rock-salt HfC in Fm-3m | PBEsol | volume: 12.2 Å3/atom